Calculated properties

Task: estimate the DFT-r2SCAN result for wurtzite AlN with Sc on 25% of the cation sites, with the dopants confined to every second basal plane (stress-free, Al36Sc12N48 cell, single domain).
Answer: d33 10.3 pm/V, d31 -4.0 pm/V, d15 -3.0 pm/V and effective piezoelectric coefficient d33,f of a clamped film along c 6.62 pm/V